Calculated properties

NbPtS4 in P2/m, on the lattice of VPtS4 by PBE+D3(BJ) → mean NN distance 2.414 Å, Nb-site bond length averaged over the 6 nearest neighbours 2.452 Å
InGa2P2As in Imm2 by DFT-PBEsol → volume 22.6 A^3/atom
CrMn3O8 in C2/m, -0.8% uniaxial strain along [001] by optB88-vdW → average DOS within approximately ±0.4 eV of the Fermi level 0.314 states/eV per atom, spin polarisation in the vicinity of the Fermi level -36.63 %, maximum local spin moment 2.470 μ_B
SnSi4Ge5 in R3m, -1.5% biaxial strain in the (10-10) plane by PET-OMat-S (machine-learned potential) → volume 22.9 A^3/atom